DFT results

formula; symmetry; case; functional; remark; enthalpy of formation [eV atom⁻¹]
GaAlInH₉; P3m1; -; PET-MAD-S 1.6 (machine-learned potential); -; 0.20
Sc₂GaAlO₆; R3; -; r²SCAN+rVV10; doubtful: it includes the strain energy of another functional's geometry; -3.32
Bi3SbTe6; Pm; sheet, 1 layer; PBE+D3(BJ); -; -0.11
Zn₃Si₂GeP₆; P31m; -; r²SCAN; -; -0.23
vanadium(III) oxychloride; Pmmn; sheet, 1L; r²SCAN; doubtful: it includes the strain energy of another functional's geometry; -2.21
TiPtSiGe; Pmn21; -; GGA-PBE; -; -0.54
Al₂PSb; Pmn2₁; -; PET-OMAD-S+D3(BJ) (machine-learned potential); -; -0.24
Nb2SC MAX phase; P63/mmc; -; PBE+rVV10L; doubtful: it includes the strain energy of another functional's geometry; -0.91